Simulation summary

Formula & Symmetry & System & Theory & Remark & Result \\
\hline
GaB3N3P(11-20) & P3m1, #156 & 4.3 Å film & DFT-HSE06 & - & VBM depth below vacuum 5.50 eV \\
Nb8ReN9 & R3m, #160 & far pair & PET-OMAD-S (machine-learned potential) & doubtful: the cell, or its vacuum, may be too small for this result & defect–defect interaction energy (negative if attractive) 0.092 eV \\
Sc3In2Se6 & C2/m, #12 & - & DFT-PBEsol & - & mean atomic volume 24.7 Å3/atom \\
HfNb2AlC2 & P6_3/mmc, #194 & - & N12 & - & electronic density of states near the Fermi level (within about 0.4 eV) 0.323 states/eV per atom \\
SmTl(110) & Pm-3m, #221 & 5.5 Å film & PBEsol+SOC & - & electron work function 3.03 eV \\
TaPtZn2 & P4mm & W substituting for Ta, 1 in 8 & DFT-PBEsol & - & substitution energy E_sub 0.63 eV \\
Mg3V2O8 (magnesium orthovanadate) & Cmce, #64 & point defect Br_O (site 1 of 3), 1 in 16 & MS-PBEl & - & total magnetic moment per cell 1 Bohr magnetons; max. atomic spin moment ms 0.922 Bohr magnetons \\
β-trilithium phosphate & - & point defect Br_O (site 3 of 3), 1 in 16 & DFT-HSE06 & - & substitution energy E_sub 6.70 eV \\
H8CdCuO4Cl4 & P-1 & Br substituting for Cl (2-fold site), 1 in 12 & DFT-PBEsol & doubtful & total magnetic moment per cell 3 Bohr magnetons \\
K3Sb2 & C2/c & - & DFT-HSE06 & doubtful: it includes the strain energy of another functional's geometry & formation energy from the elements -0.43 eV per atom \\
Ta5Nb3C4 & Cm & neutral Ta vacancy (site 2 of 5), 36-atom cell & MS-PBEl & - & electronic density of states near the Fermi level (within about 0.4 eV) 0.440 states/eV per atom \\
In2Ga3AlAs6 & P2, #3 & point defect Sn_Ga (site 1 of 2), 1 in 6 & DFT-PBEsol & doubtful & substitution energy E_sub 1.01 eV \\